amorphous In-Ga-Zn oxide (In:Ga:Zn = 1:3:6), O atom (bonded to 1 Ga and 2 Zn; to 1 Ga and 3 Zn without the defect; 2.75 Å from the defect) at an O vacancy with one H 3.7 Å away (charge -1; as H on metal; the missing O was bonded to 1 Ga and 3 Zn; the metals nearest to the vacant site are Ga at 1.3 Å, Ga at 1.7 Å, Zn at 2.3 Å, Zn at 3.3 Å and Zn at 3.4 Å) by HSE06 on r2SCAN geometries (remark: such values missed their lab check; a learned potential made the glass; metals trap two of the electrons, and in HSE06 such forms are almost never as stable as charge +1) -> quadrupole coupling C_Q of ¹⁷O 6.04 MHz
amorphous gallium zinc oxide with an atomic Ga:Zn ratio of 1:5, O atom (bonded to 1 Ga and 2 Zn; 3.02 Å from the defect) at an O vacancy holding one H (charge -1; as H on metal; the missing O was bonded to 4 Zn; nearest metals Zn at 1.6 Å, Zn at 1.7 Å, Zn at 1.7 Å, Zn at 2.2 Å and Zn at 3.5 Å) by HSE06 on r2SCAN geometries (remark: such values missed their lab check; a learned potential made the glass; metals trap two of the electrons, and in HSE06 such forms are almost never as stable as charge +1; the sign means little, as η is near 1) -> quadrupole coupling C_Q of ¹⁷O 3.57 MHz